Calculated properties

According to r²SCAN+rVV10, Mg/Si co-substituted wurtzite AlN with cation-site fractions of 8.33% Mg and 8.33% Si (uniform switching path through layered-hexagonal, (0001) film, ε_biax = -1%, one quasirandom Al₄₀Mg₄Si₄N₄₈ cell) (remark: this method missed its lab check; real films switch at far lower fields) has a forward-switching intrinsic E_c, from the steepest gradient of the energy–polarization path of 42.9 MV/cm and a homogeneous-switching coercive field from the path's steepest slope, backward of 42.7 MV/cm.
According to r²SCAN+rVV10, Si,Ce-codoped polar orthorhombic ZrO₂ (Pca2₁) with 3.12% Si and 3.12% Ce on the cation sites (stress-free, single Zr₃₀SiCeO₆₄ special quasirandom structure, collective polarization reversal through the nonpolar tetragonal intermediate) (remark: this method missed its lab check; the path passes a structure below both polar states; probably an upper bound; real films switch at far lower fields) has a forward-switching intrinsic E_c, from the steepest gradient of the energy–polarization path of 5.4 MV/cm and a homogeneous-switching coercive field from the path's steepest slope, backward of 8.9 MV/cm.
At the DFT (LDA) level, wurtzite AlN with Zn on 8.33% of the cation sites and Zr on 8.33% of the cation sites ((0001) film at -3% biaxial strain, one quasi-random Al40Zn4Zr4N48 cell, uniform polarization reversal through the layered hexagonal structure) (remark: the same calculation in r2SCAN+rVV10 missed its lab check; real films switch at far lower fields) shows a forward-switching intrinsic E_c, from the steepest gradient of the energy–polarization path of 45.7 MV/cm and a homogeneous-switching coercive field from the path's steepest slope, backward of 45.3 MV/cm.
According to DFT (LDA), polar orthorhombic (Pca21) ZrO2 with Sc on 3.12% of the cation sites and Cl on 1.56% of the anion sites (stress-free, one quasi-random Zr31ScO63Cl cell, uniform polarization reversal with oxygen crossing the cation planes, through Pbcm) (remark: the same calculation in r2SCAN+rVV10 missed its lab check; real films switch at far lower fields) has a forward-switching intrinsic E_c, from the steepest gradient of the energy–polarization path of 13.0 MV/cm and a homogeneous-switching coercive field from the path's steepest slope, backward of 13.0 MV/cm.
According to DFT-r2SCAN, Ba,W-codoped polar orthorhombic HfO₂ (Pca2₁) with 3.12% Ba and 3.12% W on the cation sites (all stresses relaxed to zero, one SQS model Hf₃₀BaWO₆₄, homogeneous (not domain-wall) switching with polar and spacer layers swapped) (remark: the same calculation in r2SCAN+rVV10 missed its lab check; real films switch at far lower fields) has a forward-switching intrinsic E_c, from the steepest gradient of the energy–polarization path of 15.1 MV/cm and a homogeneous-switching coercive field from the path's steepest slope, backward of 8.8 MV/cm.
According to DFT-r2SCAN, Al,V-codoped polar orthorhombic HfO₂ (Pca2₁) with 6.25% Al and 6.25% V on the cation sites (0 GPa, one Hf₂₈Al₂V₂O₆₄ quasirandom supercell, spatially uniform +P to −P switching, cross-plane oxygen motion through Pbcm) (remark: the same calculation in r2SCAN+rVV10 missed its lab check; real films switch at far lower fields) has a forward-switching intrinsic E_c, from the steepest gradient of the energy–polarization path of 13.2 MV/cm and a homogeneous-switching coercive field from the path's steepest slope, backward of 15.2 MV/cm.
At the r²SCAN+rVV10 level, Mg/Si co-substituted wurtzite GaN with cation-site fractions of 16.7% Mg and 16.7% Si (uniform switching path through layered-hexagonal, (0001) film, ε_biax = -2%, one quasirandom Ga₃₂Mg₈Si₈N₄₈ cell) (remark: this method missed its lab check; real films switch at far lower fields) shows a forward-switching intrinsic E_c, from the steepest gradient of the energy–polarization path of 52.1 MV/cm and a homogeneous-switching coercive field from the path's steepest slope, backward of 52.5 MV/cm.
According to r²SCAN+rVV10, the polar o-phase of Hf₀.₅Zr₀.₅O₂ (Pca2₁) (biaxially strained (0%) (011) film, single Hf₁₆Zr₁₆O₆₄ SQS, coherent polarization reversal, O-crossing path through Pbcm (cation planes traversed)) (remark: this method missed its lab check; real films switch at far lower fields) has a forward-switching intrinsic E_c, from the steepest gradient of the energy–polarization path of 15.8 MV/cm and a homogeneous-switching coercive field from the path's steepest slope, backward of 15.9 MV/cm.
According to r²SCAN+rVV10, polar orthorhombic (Pca21) HfO2 with La on 6.25% of the cation sites and compensating vacancies on 1.56% of the O sites ((111) film at -2% biaxial strain, one quasi-random Hf30La2O63 cell, uniform polarization reversal through the tetragonal structure) (remark: this method missed its lab check; real films switch at far lower fields) has a forward-switching intrinsic E_c, from the steepest gradient of the energy–polarization path of 9.4 MV/cm and a homogeneous-switching coercive field from the path's steepest slope, backward of 6.7 MV/cm.
According to DFT-PBEsol, polar orthorhombic (Pca21) Hf₀.₅Zr₀.₅O₂ with Sr on 6.25% of the cation sites and compensating vacancies on 3.12% of the O sites (biaxially strained (0%) (111) film, single Hf₁₅Zr₁₅Sr₂O₆₂ SQS, coherent polarization reversal, O-crossing path through Pbcm (cation planes traversed)) (remark: the same calculation in r2SCAN+rVV10 missed its lab check; real films switch at far lower fields) has a forward-switching intrinsic E_c, from the steepest gradient of the energy–polarization path of 17.9 MV/cm and a homogeneous-switching coercive field from the path's steepest slope, backward of 17.4 MV/cm.
According to DFT-r2SCAN, polar orthorhombic (Pca21) HfO₂ with N on 1.56% of the anion sites and H on 1.56% of the anion sites (Hf₃₂O₆₂NH simulation cell under stress-free conditions, homogeneous 180° switching with the roles of the ferroelectric and spacer layers reversed) (remark: the same calculation in r2SCAN+rVV10 missed its lab check; another path to the same state is lower; real films switch at far lower fields) has a forward-switching intrinsic E_c, from the steepest gradient of the energy–polarization path of 19.1 MV/cm and a homogeneous-switching coercive field from the path's steepest slope, backward of 14.1 MV/cm.
According to DFT (LDA), wurtzite Al₀.₆₇Sc₀.₃₃N with 8.33% Hf on the cation sublattice and 8.33% C on the anion sublattice (zero stress, single Al₂₈Sc₁₆Hf₄C₄N₄₄ SQS, homogeneous polarization switching via the nonpolar h-BN-like phase) (remark: the same calculation in r2SCAN+rVV10 missed its lab check; real films switch at far lower fields) has a forward-switching intrinsic E_c, from the steepest gradient of the energy–polarization path of 6.1 MV/cm and a homogeneous-switching coercive field from the path's steepest slope, backward of 4.2 MV/cm.
At the DFT-r2SCAN level, Y,Ti-codoped polar orthorhombic (Pca2_1) HfO₂ with Y on 12.5% and Ti on 6.25% of the cation sites and compensating vacancies on 3.12% of the O sites (all stresses relaxed to zero, one SQS model Hf₂₆Y₄Ti₂O₆₂, homogeneous (not domain-wall) switching with polar and spacer layers swapped) (remark: the same calculation in r2SCAN+rVV10 missed its lab check; the polar phase is strongly distorted; real films switch at far lower fields) shows a forward-switching intrinsic E_c, from the steepest gradient of the energy–polarization path of 18.5 MV/cm and a homogeneous-switching coercive field from the path's steepest slope, backward of 4.7 MV/cm.
At the r²SCAN+rVV10 level, polar orthorhombic (Pca21) ZrO₂ with Ga on 12.5% of the cation sites and compensating vacancies on 3.12% of the O sites (biaxially strained (+2%) (111) film, single Zr₂₈Ga₄O₆₂ SQS, coherent polarization reversal, O-crossing path through Pbcm (cation planes traversed)) (remark: this method missed its lab check; the polar phase is strongly distorted; includes an atom's hop to another site; real films switch at far lower fields) shows a forward-switching intrinsic E_c, from the steepest gradient of the energy–polarization path of 13.1 MV/cm and a homogeneous-switching coercive field from the path's steepest slope, backward of 10.3 MV/cm.
According to DFT (LDA), Y,W-codoped polar orthorhombic Hf₀.₅Zr₀.₅O₂ (Pca2₁) with 12.5% Y and 6.25% W on the cation sites (stress-free, single Hf₁₃Zr₁₃Y₄W₂O₆₄ special quasirandom structure, collective polarization reversal through the nonpolar tetragonal intermediate) (remark: the same calculation in r2SCAN+rVV10 missed its lab check; real films switch at far lower fields) has a forward-switching intrinsic E_c, from the steepest gradient of the energy–polarization path of 10.6 MV/cm and a homogeneous-switching coercive field from the path's steepest slope, backward of 8.5 MV/cm.
According to DFT-PBEsol, polar orthorhombic (Pca21) Hf₀.₂₅Zr₀.₇₅O₂ with Al on 6.25% of the cation sites and compensating vacancies on 1.56% of the O sites (0 GPa, one Zr₂₃Hf₇Al₂O₆₃ quasirandom supercell, spatially uniform +P to −P switching, cross-plane oxygen motion through Pbcm) (remark: the same calculation in r2SCAN+rVV10 missed its lab check; real films switch at far lower fields) has a forward-switching intrinsic E_c, from the steepest gradient of the energy–polarization path of 16.9 MV/cm and a homogeneous-switching coercive field from the path's steepest slope, backward of 14.0 MV/cm.
At the DFT-PBEsol level, polar orthorhombic (Pca21) ZrO₂ with Ga on 6.25% of the cation sites and compensating vacancies on 1.56% of the O sites (biaxially strained (+3%) (001) film, single Zr₃₀Ga₂O₆₃ SQS, coherent polarization reversal, O-crossing path through Pbcm (cation planes traversed)) (remark: the same calculation in r2SCAN+rVV10 missed its lab check; the polar phase is strongly distorted; real films switch at far lower fields) shows a forward-switching intrinsic E_c, from the steepest gradient of the energy–polarization path of 16.5 MV/cm and a homogeneous-switching coercive field from the path's steepest slope, backward of 15.1 MV/cm.
At the DFT (LDA) level, polar orthorhombic (Pca21) HfO₂ with Gd on 6.25% of the cation sites and compensating vacancies on 1.56% of the O sites (uniform switching through the tetragonal structure, (111) film, ε_biax = +3%, one quasirandom Hf₃₀Gd₂O₆₃ cell) (remark: the same calculation in r2SCAN+rVV10 missed its lab check; the tetragonal structure is no minimum here, so the path may pass by others; real films switch at far lower fields) shows a forward-switching intrinsic E_c, from the steepest gradient of the energy–polarization path of 17.0 MV/cm and a homogeneous-switching coercive field from the path's steepest slope, backward of 5.6 MV/cm.
According to DFT-PBEsol, polar orthorhombic (Pca21) ZrO₂ with La on 6.25% of the cation sites and compensating vacancies on 1.56% of the O sites (biaxially strained (+1%) (111) film, single Zr₃₀La₂O₆₃ SQS, coherent polarization reversal, O-crossing path through Pbcm (cation planes traversed)) (remark: the same calculation in r2SCAN+rVV10 missed its lab check; real films switch at far lower fields) has a forward-switching intrinsic E_c, from the steepest gradient of the energy–polarization path of 15.8 MV/cm and a homogeneous-switching coercive field from the path's steepest slope, backward of 14.8 MV/cm.
At the DFT-r2SCAN level, Sc,W-codoped polar orthorhombic HfO₂ (Pca2₁) with 6.25% Sc and 3.12% W on the cation sites (all stresses relaxed to zero, one SQS model Hf₂₉Sc₂WO₆₄, homogeneous (not domain-wall) switching with polar and spacer layers swapped) (remark: the same calculation in r2SCAN+rVV10 missed its lab check; another path to the same state is lower; real films switch at far lower fields) shows a forward-switching intrinsic E_c, from the steepest gradient of the energy–polarization path of 20.2 MV/cm and a homogeneous-switching coercive field from the path's steepest slope, backward of 18.3 MV/cm.
At the r²SCAN+rVV10 level, polar orthorhombic (Pca21) HfO₂ with Al on 12.5% of the cation sites and compensating vacancies on 3.12% of the O sites (biaxially strained (-2%) (001) film, single Hf₂₈Al₄O₆₂ SQS, coherent polarization reversal by exchange of the polar and nonpolar spacer layers) (remark: this method missed its lab check; a more distorted form of the stress-free polar phase is lower; real films switch at far lower fields) shows a forward-switching intrinsic E_c, from the steepest gradient of the energy–polarization path of 6.5 MV/cm and a homogeneous-switching coercive field from the path's steepest slope, backward of 6.8 MV/cm.
According to r²SCAN+rVV10, polar orthorhombic HfO₂ (space group 29) with a cation-site Ti fraction of 12.5% (biaxially strained (-2%) (001) film, single Hf₂₈Ti₄O₆₄ SQS, coherent polarization reversal, O-crossing path through Pbcm (cation planes traversed)) (remark: this method missed its lab check; real films switch at far lower fields) has a forward-switching intrinsic E_c, from the steepest gradient of the energy–polarization path of 15.5 MV/cm and a homogeneous-switching coercive field from the path's steepest slope, backward of 15.1 MV/cm.
According to r²SCAN+rVV10, wurtzite AlN with Y on 8.33% of the cation sites ((0001) film at -2% biaxial strain, one quasi-random Al44Y4N48 cell, uniform polarization reversal through the layered hexagonal structure) (remark: this method missed its lab check; real films switch at far lower fields) has a forward-switching intrinsic E_c, from the steepest gradient of the energy–polarization path of 45.1 MV/cm and a homogeneous-switching coercive field from the path's steepest slope, backward of 45.1 MV/cm.
At the DFT (LDA) level, wurtzite Al₀.₆₇Sc₀.₃₃N with 2.08% Si on the cation sublattice and 2.08% C on the anion sublattice (zero stress, single Al₃₁Sc₁₆SiCN₄₇ SQS, homogeneous polarization switching via the nonpolar h-BN-like phase) (remark: the same calculation in r2SCAN+rVV10 missed its lab check; real films switch at far lower fields) shows a forward-switching intrinsic E_c, from the steepest gradient of the energy–polarization path of 8.9 MV/cm and a homogeneous-switching coercive field from the path's steepest slope, backward of 9.3 MV/cm.
According to r²SCAN+rVV10, polar orthorhombic (Pca21) HfO₂ with Sr on 6.25% of the cation sites and compensating vacancies on 3.12% of the O sites (biaxially strained (+2%) (001) film, single Hf₃₀Sr₂O₆₂ SQS, coherent polarization reversal, O-crossing path through Pbcm (cation planes traversed)) (remark: this method missed its lab check; real films switch at far lower fields) has a forward-switching intrinsic E_c, from the steepest gradient of the energy–polarization path of 17.3 MV/cm and a homogeneous-switching coercive field from the path's steepest slope, backward of 17.4 MV/cm.
At the r²SCAN+rVV10 level, Mg,W-codoped polar orthorhombic ZrO₂ (Pca2₁) with 6.25% Mg and 6.25% W on the cation sites (stress-free, single Zr₂₈Mg₂W₂O₆₄ special quasirandom structure, collective polarization reversal through the nonpolar tetragonal intermediate) (remark: this method missed its lab check; real films switch at far lower fields) shows a forward-switching intrinsic E_c, from the steepest gradient of the energy–polarization path of 7.9 MV/cm and a homogeneous-switching coercive field from the path's steepest slope, backward of 8.0 MV/cm.
At the DFT-r2SCAN level, non-centrosymmetric orthorhombic Pca21 ZrO₂ with Se on 3.12% of the anion positions (Zr₃₂O₆₂Se₂ simulation cell under stress-free conditions, homogeneous 180° switching with the roles of the ferroelectric and spacer layers reversed) (remark: the same calculation in r2SCAN+rVV10 missed its lab check; real films switch at far lower fields) shows a forward-switching intrinsic E_c, from the steepest gradient of the energy–polarization path of 11.8 MV/cm and a homogeneous-switching coercive field from the path's steepest slope, backward of 7.9 MV/cm.
According to r²SCAN+rVV10, BeO (wurtzite), Zn content 25% of cation sites (zero stress, single Be₃₆Zn₁₂O₄₈ SQS, homogeneous polarization switching via the nonpolar h-BN-like phase) (remark: this method missed its lab check; real films switch at far lower fields) has a forward-switching intrinsic E_c, from the steepest gradient of the energy–polarization path of 40.0 MV/cm and a homogeneous-switching coercive field from the path's steepest slope, backward of 39.3 MV/cm.
At the r²SCAN+rVV10 level, polar orthorhombic (Pca21) HfO₂ with Mg on 6.25% of the cation sites and compensating vacancies on 3.12% of the O sites (biaxially strained (-2%) (001) film, single Hf₃₀Mg₂O₆₂ SQS, coherent polarization reversal, O-crossing path through Pbcm (cation planes traversed)) (remark: this method missed its lab check; real films switch at far lower fields) shows a forward-switching intrinsic E_c, from the steepest gradient of the energy–polarization path of 25.5 MV/cm and a homogeneous-switching coercive field from the path's steepest slope, backward of 15.0 MV/cm.
At the DFT-r2SCAN level, polar orthorhombic (Pca21) ZrO₂ with N on 1.56% of the anion sites and H on 1.56% of the anion sites (zero stress, Zr₃₂O₆₂NH supercell, homogeneous switching via Pbcm with O atoms crossing the cation planes) (remark: the same calculation in r2SCAN+rVV10 missed its lab check; real films switch at far lower fields) shows a forward-switching intrinsic E_c, from the steepest gradient of the energy–polarization path of 14.7 MV/cm and a homogeneous-switching coercive field from the path's steepest slope, backward of 14.6 MV/cm.
According to DFT (LDA), Li/Si co-substituted wurtzite AlN with cation-site fractions of 4.17% Li and 8.33% Si (zero stress, single Al₄₂Si₄Li₂N₄₈ SQS, homogeneous polarization switching via the nonpolar h-BN-like phase) (remark: the same calculation in r2SCAN+rVV10 missed its lab check; real films switch at far lower fields) has a forward-switching intrinsic E_c, from the steepest gradient of the energy–polarization path of 27.9 MV/cm and a homogeneous-switching coercive field from the path's steepest slope, backward of 28.1 MV/cm.
At the r²SCAN+rVV10 level, polar orthorhombic (Pca21) Hf0.5Zr0.5O2 with Mg on 6.25% of the cation sites and Ta on 12.5% of the cation sites (stress-free, one quasi-random Hf13Zr13Ta4Mg2O64 cell, uniform polarization reversal through the tetragonal structure) (remark: this method missed its lab check; the tetragonal structure is distorted; real films switch at far lower fields) shows a forward-switching intrinsic E_c, from the steepest gradient of the energy–polarization path of 10.6 MV/cm and a homogeneous-switching coercive field from the path's steepest slope, backward of 13.1 MV/cm.